Simulation summary

FrFeF$_6$ (R-3m); PBEsol (remark: doubtful: two programs disagree under PBEsol); m$_e$*: 5.12 m_e
CuZn$_2$GaTe$_4$ (I-42m), -0.8% isotropic strain within the (100) plane; optB88-vdW; energy difference ΔE with respect to the unstrained lattice: 0.763 meV per atom; half-trace of the in-plane stress tensor (compression negative): -0.549 GPa
ordered AuGaTe$_{0.5}$Se$_{1.5}$ (C2); PET-OMat-S (machine-learned potential); average volume per atom: 27 Å^3/atom
ordered Rb$_{0.5}$Li$_{0.5}$GaS$_2$ (I-4); PET-OMAD-S (machine-learned potential); average volume per atom: 23 Å^3/atom